| Compound | Symmetry | Functional | Formation energy per atom [eV/atom] |
|---|---|---|---|
| monoclinic Si2GeO6 | C2, #5 | PBEsol | -2.45 |
| rhombohedral ScAlO3 (scandium aluminate) | R32, #155 | SevenNet-l3i5 (machine-learned potential) | -3.19 |